Computed values

## rock-salt InTe
N12-SX results
density of electronic states g(E) within roughly 0.2 eV on either side of the Fermi level: 0.415 states/eV per atom
avg. Fermi velocity v_F: 11.10 10⁵ m/s

## V4W (space group I4/m)
GAM results
density of electronic states g(E) within roughly 0.2 eV on either side of the Fermi level: 1.446 states/eV per atom

## AlIn4PSb4 (space group R3m)
vdW-DF-cx results
density of electronic states g(E) within roughly 0.2 eV on either side of the Fermi level: 0.049 states/eV per atom

## PbSi3CGe3 (space group P3m1)
rSCAN results
density of electronic states g(E) within roughly 0.2 eV on either side of the Fermi level: 0.070 states/eV per atom

## Fe2Ni3Co (space group P3m1)
PBEsol results
density of electronic states g(E) within roughly 0.2 eV on either side of the Fermi level: 1.108 states/eV per atom
electron spin polarization in an energy window around E_F: -52.83 %
maximum local spin moment: 2.394 μ_B

## NiHf2Si2 (space group C2/m), (001) plane strained biaxially by +2.4%
HSE06 results
density of electronic states g(E) within roughly 0.2 eV on either side of the Fermi level: 0.311 states/eV per atom
energy relative to the unstrained structure: 14.45 meV/atom
average in-plane stress (tensile positive): 6.425 GPa

## ScP (space group P6_3/mmc)
LDA+U results
density of electronic states g(E) within roughly 0.2 eV on either side of the Fermi level: 0.183 states/eV per atom
avg. Fermi velocity v_F: 5.013 10⁵ m/s

## ZnAu5Ag4 (space group P2/m), +1% [100] uniaxial strain, lateral dimensions fixed
HSE03+SOC results
density of electronic states g(E) within roughly 0.2 eV on either side of the Fermi level: 0.259 states/eV per atom

## Co2VSi3 (space group R3m), +1.5% [0001] uniaxial strain, lateral dimensions fixed
PBEsol results
density of electronic states g(E) within roughly 0.2 eV on either side of the Fermi level: 0.421 states/eV per atom
energy relative to the unstrained structure: 2.843 meV/atom
σ_uniaxial (tensile > 0): 4.884 GPa

## Mo2NbSe4Te2 (space group P-6m2)
rev-vdW-DF2 results
density of electronic states g(E) within roughly 0.2 eV on either side of the Fermi level: 0.446 states/eV per atom
electron spin polarization in an energy window around E_F: -8.32 %
maximum local spin moment: 0.234 μ_B

## W3Ta2N5 (space group Amm2)
PBEsol results
density of electronic states g(E) within roughly 0.2 eV on either side of the Fermi level: 0.378 states/eV per atom

## Pt7Rh2 (space group Fmmm)
LDA results
density of electronic states g(E) within roughly 0.2 eV on either side of the Fermi level: 1.886 states/eV per atom

## Sc2LaSi4 (space group Immm)
PBEsol results
density of electronic states g(E) within roughly 0.2 eV on either side of the Fermi level: 0.436 states/eV per atom

## CoPdSi4 (space group P4/mmm)
LAK results
density of electronic states g(E) within roughly 0.2 eV on either side of the Fermi level: 0.216 states/eV per atom

## CuPt5Co4 (space group P4/mmm)
r²SCAN results
density of electronic states g(E) within roughly 0.2 eV on either side of the Fermi level: 0.714 states/eV per atom
electron spin polarization in an energy window around E_F: -57.14 %
isotropic shear modulus μ (Hill approximation): 94.40 GPa
VRH Young's modulus: 248.9 GPa
elastic constant C11: 442.8 GPa
elastic constant C12: 92.54 GPa

## CdZr4 (space group C2/m)
SOGGA results
density of electronic states g(E) within roughly 0.2 eV on either side of the Fermi level: 1.054 states/eV per atom

## FeNa2H4 (space group I4/mmm)
optB86b-vdW results
density of electronic states g(E) within roughly 0.2 eV on either side of the Fermi level: 0.501 states/eV per atom
electron spin polarization in an energy window around E_F: -80.80 %

## IrTa2 (space group I4/mmm)
HSE06 results
density of electronic states g(E) within roughly 0.2 eV on either side of the Fermi level: 0.723 states/eV per atom
avg. Fermi velocity v_F: 4.717 10⁵ m/s

## Zn2CdNi2Se5 (space group I-4m2)
LAK results
density of electronic states g(E) within roughly 0.2 eV on either side of the Fermi level: 0.539 states/eV per atom

## Sc2PSe (space group Pmmn), -0.75% biaxial strain in the (001) plane
optPBE-vdW results
density of electronic states g(E) within roughly 0.2 eV on either side of the Fermi level: 0.358 states/eV per atom
energy relative to the unstrained structure: 1.381 meV/atom
average in-plane stress (tensile positive): -1.424 GPa

## Co3Ru6Mo (space group P3m1), (10-10) biaxial strain, ε_∥ = +3%, ε_⊥ = 0
PBEsol results
density of electronic states g(E) within roughly 0.2 eV on either side of the Fermi level: 1.067 states/eV per atom
electron spin polarization in an energy window around E_F: -12.37 %
maximum local spin moment: 1.600 μ_B
energy relative to the unstrained structure: 44.43 meV/atom
average in-plane stress (tensile positive): 16.97 GPa

## W2Ru5 (space group R-3m), -1.2% biaxial strain in the (0001) plane
r²SCAN results
density of electronic states g(E) within roughly 0.2 eV on either side of the Fermi level: 1.067 states/eV per atom
energy relative to the unstrained structure: 8.411 meV/atom
average in-plane stress (tensile positive): -8.091 GPa

## PtRh2Sc3 (space group P4/mmm)
LDA (VWN) results
remark: doubtful: the k-mesh, or the interpolation on it, may be too coarse
density of electronic states g(E) within roughly 0.2 eV on either side of the Fermi level: 0.480 states/eV per atom

## Bi2Pb7 (space group P-31m)
PBEsol results
density of electronic states g(E) within roughly 0.2 eV on either side of the Fermi level: 0.606 states/eV per atom